Simulation summary

a thermal average over PBEsol's bands (fitted to HSE06's, with spin-orbit coupling) run on tetragonal K2HgO2 [I4/mmm], carriers: holes finished: holes' conductivity mass on HSE06's bands = 4.150 mₑ
r2SCAN meta-GGA run on rhombohedral Zn3SiO5 [R3m] finished: volume = 12.6 Å³ per atom
r2SCAN+rVV10 run on monoclinic TeOBr2 [C2/m] finished: magnetic moment = 0.00 μB per atom
r2SCAN meta-GGA run on cubic MoPtAl [F-43m] finished: formation energy = -0.25 eV per atom
r2SCAN+rVV10 run on tetragonal CsNa4Bi4 [P4/mmm] finished: width of the clear window above the lowest plasmon = 0.00 eV, width of the hyperbolic range of photon energy = 0.52 eV, chroma C* = 7, lightness L* = 89, redness a* = -3, yellowness b* = 6
HSE06+D3 run on orthorhombic PSI [Ama2] finished: calculated least direct gap = 2.61 eV, density = 3.55 g/cm³
DFT (PBEsol) run on rhombohedral Li2PtP [R3m] finished: phonon-limited resistivity at 300 K along the best direction = 13.20 μΩ cm, ratio of the highest to the lowest resistivity by direction = 19.35, phonon-limited resistivity at 77 K by Ziman's formula = 3.34 μΩ cm, rise of the phonon-limited resistivity with temperature at 300 K = 0.367 % per K, Drude lifetime of the electrons at 300 K = 7.4 fs, plasma energy in PBEsol = 5.86 eV
r2SCAN, for the best-conducting or the mean polarisation run on CaHgCd [P-6m2] finished: energy of the lowest plasmon for the best-conducting or the mean polarisation = 1.98 eV
DFT (PBEsol) run on tetragonal MgCu2Si2 [I4/mmm] finished: density = 4.67 g/cm³, states at Fermi level = 0.32 per eV per atom
r2SCAN meta-GGA run on orthorhombic Al2CO [Pmc21] finished: magnetic moment = 0.00 μB per atom
Boltzmann equation in PET-MAD, on a structure that the potential relaxed and DFT didn't run on orthorhombic BaBrCl [Amm2], temperature: 300 finished: share of the lattice thermal conductivity that is tunnelling between modes at 300 K by the Boltzmann equation in a learned potential = 31 %, share of the heat-carrying phonons' scattering that is by four-phonon collisions at 300 K by the Boltzmann equation in a learned potential = 18 %, free path beyond which half of the heat is carried at 300 K by the Boltzmann equation in a learned potential = 6.4 nm
r2SCAN meta-GGA run on Be4B [P4/nmm] finished: formation energy = -0.02 eV per atom; vs lab value: formation enthalpy -18.8 kcal/mol, or -0.163 eV/atom (298 K)
r2SCAN meta-GGA run on L12 HoAl3 finished: formation energy = -0.45 eV per atom
r2SCAN+rVV10 run on hexagonal Nb3AsTe3 [P63/m] finished: calculated band gap = 0.00 eV
r2SCAN+rVV10 run on monoclinic LiBe2F5 [P21] (remark: without LO-TO splitting) finished: highest zone-center phonon = 1032 cm⁻¹
HSE06 hybrid DFT run on tetragonal Tl5Se2Cl [I4/mcm] finished: calculated least direct gap = 0.35 eV
r2SCAN+rVV10 run on monoclinic Ca3Ga2N4 [C2/c] finished: mean mass of the heavier carrier = 0.78 mₑ
r2SCAN meta-GGA run on orthorhombic CaZn [Cmcm] finished: phonon-limited resistivity at 300 K along the best direction = 11.39 μΩ cm, ratio of the highest to the lowest resistivity by direction = 3.08, phonon-limited resistivity at 77 K by Ziman's formula in r2SCAN = 3.45 μΩ cm, rise of the phonon-limited resistivity with temperature at 300 K in r2SCAN = 0.348 % per K, Drude lifetime of the electrons at 300 K in r2SCAN = 10.4 fs, plasma energy in r2SCAN = 5.15 eV
HSE06 hybrid DFT run on rhombohedral KRhTe2 [R-3m] finished: calculated band gap = 1.02 eV
rev-vdW-DF2 run on trigonal Cu3InCl6 [P31m] finished: magnetic moment = 0.00 μB per atom
r2SCAN with independent particles and HSE06's gap, where absorption reaches 1 per μm run on monoclinic Cs5Hg6Sn5F29 [P2/m] (remark: by direct transitions alone, 0.09 eV above the indirect gap) finished: photon energy at which absorption reaches 1 per μm = 3.58 eV
r2SCAN meta-GGA run on hexagonal Ti2P [P-62m] finished: formation energy = -1.15 eV per atom
r2SCAN meta-GGA run on rhombohedral Zr3MoC4 [R-3m] finished: volume = 12.3 Å³ per atom
r2SCAN meta-GGA run on orthorhombic RbSrHfF7 [Cmcm] finished: electronic permittivity = 2.05, lowest optical vibration at Γ = -59 cm⁻¹, highest vibration at Γ, with the longitudinal shift = 589 cm⁻¹